Calculated properties

crystal & symmetry & case & method & result \\
\hline
Ni2P & P-62m & - & RPBE & density of states within about 0.2 eV of the Fermi energy 0.637 states/eV per atom \\
Hf3TiN4 & Cmmm & +2% biaxial strain in the (100) plane & r2SCAN & density of states within about 0.2 eV of the Fermi energy 0.358 states/eV per atom; energy relative to the unstrained structure 14.52 meV atom⁻¹; average in-plane stress (σ$_{xx}$ + σ$_{yy}$)/2 (tensile > 0) 10.54 GPa \\